With PBE, we obtain for a $\mathrm{Zn_{Al}}$ center in ordered In$_{0.5}$GaAl$_{0.5}$O$_3$ (R3, #146) (1 in 4) a net μ$_{spin}$ per cell of 0.998 Bohr magnetons and a largest single-site spin moment (m$_{max}$) of 0.087 Bohr magnetons. Calculations on B substituting for Si (site 2 of 5) in Pb3Si5 (Pmm2) (1 in 20) with r²SCAN yield a DOS near E$_F$ (about ±0.4 eV) of 0.207 states/eV per atom.